Formula & Symmetry & Theory & Remark & Result \\
\hline
NbI$_2$Br$_3$ & Pmmn & HSE06+D3 & - & calculated band gap 2.27 eV \\
HfNiB$_2$ & Pnma & r2SCAN & the magnetic order is undecided & maximum magnetic moment on an individual atom 0.19 μ_B; magnetisation μ$_{0M}$ 0.07 T; magnitude of the spin polarisation P at the Fermi energy 37 %; energy gain of the FM state over the most stable alternative spin configuration 4 meV per magnetic atom \\
Gd2UO4Se & R-3m & r2SCAN & - & calculated E$_g$ (direct) 0.50 eV \\
Zr$_5$Ni$_4$Al & P4/m & r2SCAN & - & density ρ 7.01 g/cm^3; energy above the convex hull of competing phases 15 meV per atom; cohesion energy 5.53 eV atom⁻¹; total density of states (TDOS) at E$_F$ 0.59 per eV per atom \\